Formula & Symmetry & Theory & Mean interband ε2 from 800 to 2500 nm \\
\hline
B2 Co5 Mg2 Si1 & P4/mbm & r2SCAN & 29 \\
Mg3InSe4 & P-43m & r²SCAN+rVV10 & 0.28 \\
tantalum platinum selenide TaPt2Se3 & P2_1/m & r²SCAN+rVV10 & 13 \\
intermetallic La3Cu2In & P4/mmm & r2SCAN & 32 \\
Cu3Ag & P4/mmm & r2SCAN & 8.5 \\
strontium hafnium zirconium arsenide Sr3Hf2ZrAs6 & C2/m & r2SCAN & 9.8 \\
ScHfN & P3m1 & r2SCAN & 20 \\
zirconium manganese iron phosphide ZrMnFeP2 & I-4m2 & r2SCAN & 31 \\